Calculated properties

| formula | space group | case | method | result | measured |
|---|---|---|---|---|---|
| magnesium hexafluorostannate | R-3 | - | M06-2X | theoretical minimum direct energy gap 9.845 eV | - |
| tin dibromide | C2/m | keeping the SnCl<sub>2</sub> lattice | DFT-HSE06 | theoretical energy gap 1.9 eV | unstrained SnBr2 (Pnma): band gap 3.4 eV |
| YZn<sub>3</sub>N<sub>3</sub> | P6<sub>3</sub>/mmc | - | SOGGA11 | m<sub>h</sub>* (harmonic average over directions) 0.382 m_e | - |
| SrVAsO6 | P312 | - | DFT-r2SCAN | wavenumber of the lowest-lying optical phonon at the Brillouin zone centre (negative if imaginary) -74.99 cm⁻¹ | - |